Calculated properties

r2SCAN+rVV10 predicts that the reaction HfCp(NMe2)3 → C11H22HfN3* + H* (by C-H scission; HfCp(NMe2)3 = (cyclopentadienyl)tris(dimethylamido)hafnium) at a full inhibitor layer of iodoethane (bound by EtI → C2H4* + I* + ½ H2; 2.7 per nm²), less one molecule per cell, on clean W(110) surface (1.48 nm² cell) (remark: an unconfirmed saddle; the inhibitors move aside, over an unknown barrier; the reference layer relaxed to a lower form) has a TS bond length of the reacting C–H pair of 1.44 Å, a TS bond length of the reacting H–W pair of 1.84 Å and a TS bond length of the reacting C–W pair of 2.25 Å.